Q: What does DFT (r2SCAN) give for H added to a regular Ge-Ge bond near the nitridated GeO2/Ge(001) interface (1.1 Å into the Ge from interface 2) (remark: one site in one model; one charge is only metastable; the passivant doesn't stay bonded at the defect; the defect moves or rebonds away from this site; the same calculation in HSE06 missed its lab check)?
A: The ε(+1/0) − E_VBM, Ge is 0.37 eV.

Task: estimate the DFT (r2SCAN) result for O_i in the interfacial region of Al2O3 on Ge(001) (0.5 Å into the Ge from interface 2, the lower (001) face of Ge against Al2O3, bonded to 3 Ge at charge 0, bonded to 1 Al + 2 Ge at charge -2) (remark: one site in one model; one charge is only metastable; includes a wider rearrangement of the stack; the defect moves or rebonds away from this site; not converged with the cell's size; its depth differs with its charge; the same calculation in HSE06 missed its lab check).
Answer: ε(0/-2) − E_VBM, Ge 0.50 eV and ε(-1/-2) − E_VBM, Ge 0.45 eV